First-principles data

When ScTe2 [Immm] is calculated with r²SCAN+rVV10, the elastic stiffness constant C44 is 25.7 GPa, the elastic stiffness constant C55 is 47.7 GPa and the elastic stiffness constant C66 is 9.9 GPa.
We ran r²SCAN+U on Li2ZnMnCl6 [R3] and found that its density of states effective mass for electrons is 0.62 m_0, its conduction band effective density of states Nc at room temperature is 1.2e+19 cm^-3, its energy difference from the first conduction band to the next with the same spin is 0.53 eV, its effective hole mass is 12 m_0, its hole DOS effective mass is 13 m_0 and its 300 K effective density of valence-band states NV is 1.2e+21 cm^-3.
When PtPd₄FeP [P4/mmm] is calculated with DFT-r2SCAN, the shortest Pd–P bond length is 2.41 Å and the shortest Fe–Pt bond length is 2.74 Å.
We ran DFT-r2SCAN on Ti2MoFe5B2 [P4/mbm] and found that its ε1 at 633 nm is 19 and its imaginary part of the dielectric function at 633 nm is 44.
When In₃ZnMg₄ [P4/mmm] is calculated with DFT-r2SCAN, the mean Bader charge on magnesium atoms is 1.45 e, the mean Bader charge on zinc atoms is -1.80 e and the mean Bader charge on indium atoms is -1.33 e.
When Zn₃Ni₂Zr₂ [C2/m] is calculated with DFT-r2SCAN, the DOS(EF) is 0.50 per eV per atom.
When strontium ye'elimite (Sr₄Al₆O₁₂(SO₄)) [I4̄3m] is calculated with DFT-r2SCAN, the mean Bader charge on strontium atoms is 1.68 e, the mean Bader charge on aluminum atoms is 2.57 e, the mean Bader charge on sulfur atoms is 4.10 e and the mean Bader charge on oxygen atoms is -1.64 e.
When Ba₃Si₂N₂ [P2₁/m] is calculated with r²SCAN+rVV10, the DOS(EF) is 0.21 per eV per atom.